LDA predicts that ordered LaP0.5Sb0.5 in P4/mmm, no. 123 (on the lattice of La2AsSb) (remark: without LO-TO splitting) has a highest Γ-point phonon frequency of 168 1/cm.
PBEsol gives GaAl6P6As in R3m (remark: without LO-TO splitting) a highest Γ-point phonon frequency of 476 1/cm.
PET-MAD-S 1.6 (machine-learned potential) predicts that In1 Pd1 Sn1 in Cmmm, no. 65 (remark: without LO-TO splitting) has a highest Γ-point phonon frequency of 184 1/cm.
PBEsol gives MoP2 in C2/m (on the lattice of NbP2) (remark: without LO-TO splitting) a highest Γ-point phonon frequency of 375 1/cm.